Calculated properties

ordered Ga0.5Al0.5N (No. 156), -1% uniaxial strain along [0001] / SevenNet-l3i5+D3(BJ) (machine-learned potential) / strain-induced change in total energy: 1.090 meV per atom / uniaxial stress (tension positive): -3.186 GPa
ScVAlC (No. 187), -2% uniaxial strain along [11-20] / PET-OMat-S (machine-learned potential) / strain-induced change in total energy: 3.268 meV per atom / uniaxial stress (tension positive): -3.623 GPa
CaPtGa (No. 62), +1% uniaxial strain along [100] / PET-OMat-S (machine-learned potential) / strain-induced change in total energy: 0.479 meV per atom / uniaxial stress (tension positive): 0.778 GPa
In5P2As3 (Imm2), +1% biaxial strain in the (010) plane / GFN1-xTB (tight binding) / strain-induced change in total energy: 1.481 meV per atom / average of the two in-plane principal stresses (tension taken as positive): 0.857 GPa
ordered Mg0.625Zn0.375O (No. 160), -2.25% biaxial strain in the (0001) plane, other dimensions held / rigid-ion Morse (force field) / strain-induced change in total energy: 13.50 meV per atom / average of the two in-plane principal stresses (tension taken as positive): -10.86 GPa
A15 V3Ge (No. 223), -0.75% uniaxial strain along [001] / PET-OMat-S (machine-learned potential) / strain-induced change in total energy: 0.253 meV per atom / uniaxial stress (tension positive): -0.784 GPa
InTaS2Se2 (No. 6), +1% biaxial strain in the (100) plane, other dimensions held / PBE+D3(BJ) / strain-induced change in total energy: 1.337 meV per atom / average of the two in-plane principal stresses (tension taken as positive): 0.973 GPa
Al2NP (No. 160), +1.2% biaxial strain in the (0001) plane / DFT-LDA / strain-induced change in total energy: 2.683 meV per atom / average of the two in-plane principal stresses (tension taken as positive): 2.608 GPa
CoPt4Pd3Si8 (No. 6), +3.6% uniaxial strain along [100], other dimensions held / r²SCAN (remark: doubtful) / strain-induced change in total energy: 15.21 meV per atom
ordered MoS1.75Se0.25 (No. 8), +1.6% biaxial strain in the (100) plane / GFN1-xTB (tight binding) (remark: doubtful: it relaxed to a cell whose proportions differ from the given one's by over 8%) / strain-induced change in total energy: 5.180 meV per atom / average of the two in-plane principal stresses (tension taken as positive): 2.775 GPa
In2GaP2Bi (No. 156), -1% biaxial strain in the (0001) plane / SevenNet-l3i5 (machine-learned potential) / strain-induced change in total energy: 1.606 meV per atom / average of the two in-plane principal stresses (tension taken as positive): -0.919 GPa
3C-silicon carbide (No. 216), +2.4% uniaxial strain along [001] / MACE-MPA-0 (machine-learned potential) / strain-induced change in total energy: 4.656 meV per atom / uniaxial stress (tension positive): 6.008 GPa